Calculated properties

CsVSe2S in P-1 by DFT-HSE06 => theoretical least direct gap 1.60 eV
cubic GaRhRuTi in #216, holes in the valence band by HSE06 with spin–orbit coupling => Seebeck coefficient at 300 K (doping 1e+18 per cm³) 40 μV/K, Seebeck coefficient at 300 K (doping 1e+19 per cm³) 155 μV/K, Seebeck coefficient at 300 K (doping 1e+20 per cm³) 64 μV/K
NpTe2Br2 in C2/m by r2SCAN+rVV10 shifted to the HSE06 gap => direct absorption at 589 nm 22 per μm
rhombohedral GeNi2Sr2 in #166 by r2SCAN+rVV10 => net moment 0.00 μB per atom